Simulation summary

hydrogenated amorphous silicon (a-Si:H) containing 10% hydrogen (H$_{12}$Si$_{108}$ supercell), one CH4 molecule, site: one cell's bottleneck, ring: 11 Si, center to nearest atom of undisturbed glass: 0.84 Å, shortest contact: H–H 1.86 Å by r2SCAN on r2SCAN+rVV10 geometries (remark: not checked against measurements; a learned potential made the glass) => E$_{a}$ for permeation (highest transition state on the easiest route through the glass vs. the free gas) 3.70 eV, activation energy for diffusion, from the most stable site to the top of the easiest path through the glass 2.67 eV
Mn at the Cu(111)/TaN(0001) coincidence interface with N-terminated WC-type TaN, one solute atom per 0.66 nm², with TaN strained -0.6% and -0.6% to fit a 4:3 surface-cell match at 30° rotation by RPBE (remark: not checked against measurements; an idealized interface, with no sites tried inside the TaN) => energy change on moving the solute from a substitutional site in bulk Cu to the most stable segregation site -0.86 eV